Simulation summary

monoclinic Se4 Sn1 Sr2 (P2_1/c, monoclinic) by r2SCAN+rVV10 -> formation energy -1.52 eV/atom